DFT results

1. AgCu3O2 (R-3m, rhombohedral): r²SCAN a 5.670 Å, unit-cell parameter c 9.127 Å
2. Ta2O5 (Pmmn): HSE06@PBE computed band gap 3.96 eV [expt.: Ta2O5 (phase not stated): band gap 4.2 eV (300 K)]